Computed values

Calculations on the (01-11) facet of K3V3O8 (P-3m1, trigonal) with r2SCAN+rVV10 (remark: may be polar) yield a specific surface energy of 0.73 J/m².
With DFT-HSE06, we obtain for AgAsO2 (C2) an E_form of -0.84 eV atom⁻¹.
Calculations on CuZn3InS5 (P1, triclinic) with DFT-r2SCAN yield an optical dielectric constant calculated with r2SCAN of 6.22.
Calculations on the (20-23) facet of Mo2Fe3Si (P63/mmc, hexagonal) with DFT-r2SCAN yield a specific surface energy of 3.00 J/m².
With DFT-r2SCAN, we obtain for MgSiSb2 (I-42d) a volumetric mass density of 4.07 g/cm³, an energy relative to competing phases of 96 meV/atom and a cohesive energy of 2.98 eV atom⁻¹.
With HSEsol, we obtain for Ba4Sn11OsO16 (P1, triclinic) a volumetric mass density of 6.46 g/cm³ and an energy relative to competing phases of 225 meV/atom.
With DFT-r2SCAN, we obtain for Sc3P2S (Immm) a volumetric mass density of 3.44 g/cm³, an energy relative to competing phases of -7 meV/atom, a cohesive energy of 5.53 eV atom⁻¹ and a density of states at the Fermi level of 0.27 per eV per atom.
Calculations on the (11-20) surface of Lu2MgNi9 (R3m) with DFT-r2SCAN yield a specific surface energy of 2.09 J/m².
With DFT-r2SCAN, we obtain for the (10-12) surface of InZr4N3 (P63/mmc) a workfunction of 3.06 eV.
Calculations on gadolinium indate (GdInO3) (Ibca, orthorhombic) with DFT-r2SCAN yield an E_form of -2.73 eV atom⁻¹.
Calculations on Lu(SeO3)Cl (Pnma, orthorhombic) with DFT-HSE06 yield a cell volume per atom of 18.1 Å³ per atom.
Calculations on the (10-10) facet of Zr3O2 (R-3c, rhombohedral) with DFT-r2SCAN yield a specific surface energy of 1.87 J/m².
With r2SCAN+rVV10, we obtain for YMnAl (Imma, orthorhombic) a maximum magnetic moment on an individual atom of 3.80 μB, a magnetization of 0.00 T, an unsigned degree of spin polarisation at E_F of 0.00 % and a ferromagnetic stabilization energy relative to the lowest competing magnetic order of -63 meV per magnetic atom.
Calculations on the (010) facet of VMnGa5 (Cmmm, orthorhombic) with DFT-r2SCAN yield a specific surface energy of 1.27 J/m².
With r2SCAN+rVV10, we obtain for PrCuAs2 (P4/nmm, tetragonal) a volumetric mass density of 7.33 g/cm³, an energy relative to competing phases of -30 meV/atom and a density of states at the Fermi level of 0.21 per eV per atom.
Calculations on Mo3Al2Si4 (C2) with DFT-PBEsol yield a rigidity modulus of 143 GPa and a modulus of elasticity of 347 GPa.